[PBE] H4MnO2Cl2 in C2/m: mean distance from the Mn site to its 2 nearest neighbours = 2.136 Å